Calculated properties

Si solute at the Σ13 (431)/[-111] symmetrical tilt grain boundary of fcc Cu (solute swapped for a Cu atom 2.2 Å from the plane of the boundary, one per 0.98 nm² of boundary area) was studied in r2SCAN meta-GGA (remark: this method missed its lab check), where its segregation energy from substitutional solution in bulk copper (negative when the solute is bound) equals -0.19 eV.